DFT results

When gaseous MgCp(SiH3)⁻ (doublet, anion of: (cyclopentadienyl)(silyl)magnesium) is calculated with ωB97X-D3(BJ), the shortest distance from the central magnesium atom to a ligand carbon atom is 2.467 Å, the largest Mg–C separation between centre and ligand is 2.487 Å, the Mg-Si internuclear distance is 2.646 Å and the angle between the Mg–Cp centroid vector and the Mg–Si bond is 118 degrees.